We ran DFT (LDA) on ZrTaC2 [No. 123] and found that its average DOS within approximately ±0.2 eV of the Fermi level is 0.281 states/eV per atom and its avg. Fermi velocity v_F is 7.407 10⁵ m/s.

When Si5C [No. 156] is calculated with DFT-PBE, the average DOS within approximately ±0.2 eV of the Fermi level is 0.079 states/eV per atom.

We ran RPBE on PdPtSi2 [No. 31] (shear strain of +2.25% between the [001] and [100] directions) and found that its average DOS within approximately ±0.2 eV of the Fermi level is 0.234 states/eV per atom.

We ran DFT (LDA) on Ni (nickel) [No. 139] (pressure: 8 GPa) (remark: doubtful) and found that its average DOS within approximately ±0.2 eV of the Fermi level is 1.397 states/eV per atom and its spin polarisation near the Fermi level is -57.57 %.